We ran GGA-PBEsol on hexagonal ZnSe and found that its formation enthalpy is -0.66 eV per atom. Experiment gives ZnSe (F-43m) a formation enthalpy of -38 kcal/mol (298 K). When Al₂Ga₃As₄Sb (R3m) is calculated with PET-OMAD-S (machine-learned potential), the formation enthalpy is -0.30 eV per atom. We ran GGA-PBE on InGaP2 (Cm) and found that its formation enthalpy is -0.31 eV per atom. When Al₃Ag₂NaO₆ (C2/m) is calculated with r2SCAN+D4, the formation enthalpy is -2.32 eV per atom. When Zr2AlP (Pmn21) is calculated with GGA-PBE, the formation enthalpy is -0.92 eV per atom. When SnZrGeSiO₈ (Imm2) is calculated with DFT-LDA, the formation enthalpy is -2.54 eV per atom. When Ge₃Sn₃P₈ (P6̄) is calculated with PET-MAD-S 1.6 (machine-learned potential), the formation enthalpy is 0.08 eV per atom. When LiBi₄Sb₄InTe₁₄ (P2/m) is calculated with PBE+D3 (remark: doubtful: it includes the strain energy of another functional's geometry), the formation enthalpy is -0.24 eV per atom. We ran DFT-LDA on Ga₂Al₃InAs₆ (P3m1) (remark: doubtful: it includes the strain energy of another functional's geometry) and found that its formation enthalpy is -0.35 eV per atom. When a sheet of TiSnS2TeSe is calculated with GGA-PBE, the formation enthalpy is -0.66 eV per atom. When CoMoB (P6̄2m) is calculated with MACE-MPA-0 (machine-learned potential), the formation enthalpy is -0.40 eV per atom. We ran revPBE on ZrTiSi2 (P21/m) (remark: doubtful: it includes the strain energy of another functional's geometry) and found that its formation enthalpy is -0.78 eV per atom.